Computed values

Q: What does DFT-r2SCAN give for Au4Ag2Sn3 in C2/m?
A: The lowest optical phonon at the zone centre (negative if imaginary) is 18.88 cm⁻¹.